Formula & Symmetry & Case & Functional & Remark & Result \\
\hline
Cu$_{7}$Pt$_{3}$ & P$\bar{1}$ & neutral copper vacancy (site 4 of 4), 30-atom supercell & r²SCAN & - & mean outward relaxation of the nearest neighbours around the defect -0.021 Å; maximum atomic displacement in the host lattice 0.065 Å \\
ordered CdS$_{0.25}$Se$_{0.5}$Te$_{0.25}$ & I$\bar{4}$2m & (1 0 0) facet, film 12.2 angstroms in thickness & HSE06 & doubtful: the cell's symmetry or starting geometry may have kept it from a lower structure & calculated direct band gap 1.157 eV \\
CuCo$_{4}$Ru$_{3}$ & Cm & - & PET-OMat-S (machine-learned potential) & - & volume per atom 12.2 Å^3/atom \\
NbHfN$_{2}$ & P$\bar{6}$m2 & tantalum-for-niobium substitution (site 1 of 2), sublattice concentration 1/12 & PBEsol & - & density of states within about 0.4 eV of the Fermi energy 0.305 states/eV per atom \\
Zn$_{2}$MgSe$_{3}$ & I$\bar{4}$m2 & (1 0 0) facet, film 10.1 angstroms in thickness & HSE06 & - & surface energy σ 0.40 J/m2 \\
ordered Ba$_{0.2}$Sr$_{0.8}$O & C2/m & - & LDA & - & harmonic average of the effective mass of holes over crystal directions 1.515 m₀ \\
D03 GaFe$_{3}$ & - & copper-for-iron substitution (next to 8 Fe), sublattice concentration 1/24 & PBEsol & - & lattice constant a 5.668 Å; average of the 8 shortest interatomic distances from the doping site 2.446 Å; relative variation of the volume per atom 0.060 % \\
TaHf$_{3}$Se$_{8}$ & P$\bar{3}$m1 & neutral tantalum antisite on the hafnium site (site 1 of 2), 36-atom supercell, referenced to the pure elements & HSE06+D3(BJ) & doubtful: it includes the strain energy of another functional's geometry & E$_{f}$ 2.46 eV \\